Cu6Sn5(100)/SrCl2(110) interface / r²SCAN+rVV10 with HSE06 band edges (remark: this method failed a lab check: a barrier's change between two metals on one substrate) / electron barrier height: 2.83 eV / hole barrier height: 3.82 eV
Zr2MoPd [Fm-3m], partner: sapphire(0001), face: (1 1 1) / DFT (PBEsol) / Wad on α-Al2O3(0001) (PBEsol): 2.80 J m-2
Al(100)/CaZrO3(010) interface / r²SCAN+rVV10 with HSE06 band edges (remark: this method failed a lab check: a barrier's change between two metals on one substrate) / electron barrier height: 1.33 eV / hole barrier height: 4.31 eV
Pnma MoO3(100) on I-42d CuGaSe2(110) / r²SCAN+rVV10 / separation work: 0.407 J m-2 / closest atomic contact across the interface: 1.95 angstrom / interface dipole: 1.30 eV
ZnSe(110) with a hexagonal BN(0001) overlayer / r²SCAN+rVV10 / separation work: 0.242 J m-2 / closest atomic contact across the interface: 3.41 angstrom / interface dipole: -0.173 eV
Cu2HgGeS4(110) with a Ru5Si3(010) overlayer / r²SCAN+rVV10 (remark: this method failed a lab check: work of separation) / separation work: 2.49 J m-2
PdCu3(110)/In2O3(110) interface / r²SCAN+rVV10 with HSE06 band edges (remark: this method failed a lab check: a barrier's change between two metals on one substrate) / electron barrier height: 5.4e-05 eV / hole barrier height: 2.60 eV
Sc2Si2O7(110) with a Nb2GaC(0001) overlayer / r²SCAN+rVV10 (remark: this method failed a lab check: work of separation) / separation work: 1.72 J m-2
Bi2Sn2O7(110) with a Cu3VS4(110) overlayer / r²SCAN+rVV10 / separation work: 0.687 J m-2 / closest atomic contact across the interface: 1.91 angstrom / interface dipole: 0.436 eV
hexagonal MoTe2(0001) with a rhombohedral GeTe(11-20) overlayer / r²SCAN+rVV10 / separation work: 0.315 J m-2 / closest atomic contact across the interface: 3.56 angstrom / interface dipole: 0.0711 eV
Ir2HfSi [Cmcm] / DFT (r2SCAN) / mass of Ni taken up in step 1 relative to initial sample mass: 5.5 %
P63/mmc Ti2InN(0001) on P21/c LaTaO4(100), fit 3 / r²SCAN+rVV10 (remark: this method failed a lab check: work of separation) / separation work: 2.14 J m-2